DFT results

slab model of the tetragonal ZrO2 (112) surface (P42/nmc, free-standing, 8 cation layers), 2 adsorbed H2O per face per 37 Å² surface unit cell, indices based on a 3.6 × 3.6 × 5.2 Å unit cell by one-shot HSE06 on r²SCAN+rVV10 orbitals and geometries (remark: not checked against measurements; the bare film is only metastable; it may have no barrier to the lower form; sensitive to the arrangement of H; only metastable) => change in ionisation energy from the bare film (from the bulk band edge, mean of both faces) -0.12 eV
free-standing (011) slab of polar orthorhombic (Pca21) Hf0.5Zr0.5O2 with 8 cation layers, c as the polar axis, Hf layers alternating with Zr layers, each surface carrying 1 adsorbed H2O per 37 Å² by one-shot HSE06 on r²SCAN+rVV10 orbitals and geometries (remark: not checked against measurements; the bare film is only metastable; it may have no barrier to the lower form; sensitive to the arrangement of H; only metastable) => change in ionisation energy from the bare film (from the bulk band edge, mean of both faces) 0.70 eV
a free-standing (010) film of 6 cation layers cut from polar orthorhombic (Pca21) HfO2, polar axis c, with 2 HCl taken up on each face per 26 Å² cell by r²SCAN+rVV10 (remark: not checked against measurements; the bare film is only metastable; sensitive to the arrangement of H) => change in ionisation energy from the bare film (from the bulk band edge, mean of both faces) 0.91 eV